Calculated properties

Q: What does r²SCAN give for AuHfNi in I4mm, #107?
A: The mean Bader basin volume (Hf) is 12.8 Å³, the mean Bader basin volume (Ni) is 14.5 Å³ and the mean Bader basin volume (Au) is 21.1 Å³.